Calculated properties

| crystal | space group | theory | remark | enthalpy of formation [eV atom⁻¹] | experiment |
|---|---|---|---|---|---|
| NaMgCuSe2 | P2/c | MACE-MPA-0 (machine-learned potential) | - | -0.84 | - |
| WTi3Si3Ge | Pm | BEEF-vdW | doubtful: it includes the strain energy of another functional's geometry | -0.32 | - |
| NiPd3Zn4As4 | P-43m | PBEsol | - | -0.29 | - |
| Zn2Hf2S5O | P1 | PBEsol | - | -1.39 | - |
| MgGa2 | P6/mmm | PBEsol | - | -0.12 | MgGa2 (phase not stated): formation enthalpy = -34.2 kJ/mol (referred to solid Mg and solid Ga) |
| Sr2IrAgC | P4/mmm | MS0 | doubtful: it includes the strain energy of another functional's geometry | -0.14 | - |
| Ti2VB6 | P6/mmm | RPA@r2SCAN | - | -0.93 | - |
| Ti4Si3GeTe4 | I-42m | AM05 | doubtful: it includes the strain energy of another functional's geometry | -0.68 | - |
| WRu2Cu | Cmcm | MACE-MPA-0 (machine-learned potential) | - | 0.09 | - |
| YPd5Sb | P4/mmm | r2SCAN | - | -0.72 | - |
| KTlCu4Nb2S8 | Pm | PBEsol | - | -0.75 | - |
| Hf3NbC4 | Pm-3m | HSE06 | - | -0.98 | - |